PBE0-D3(BJ) run on gas-phase reaction SiCl3 → SiCl2 + Cl finished: d(Si-Cl) to the leaving ligand in the reactant = 2.043 Å, total Wiberg-Mayer bond index to the leaving ligand = 0.97, k_rel (relaxed force constant) of the bond undergoing dissociation = 277 N/m, Bader charge of the leaving ligand in the reactant = -0.73 e, vertical bond dissociation energy, electronic energy only = 306 kJ mol⁻¹
PBE0-D3(BJ) run on gas-phase reaction SiCl3(NMe2) → SiCl2(NMe2) + Cl finished: d(Si-Cl) to the leaving ligand in the reactant = 2.049 Å, total Wiberg-Mayer bond index to the leaving ligand = 0.85, k_rel (relaxed force constant) of the bond undergoing dissociation = 271 N/m, Bader charge of the leaving ligand in the reactant = -0.77 e, vertical bond dissociation energy, electronic energy only = 459 kJ mol⁻¹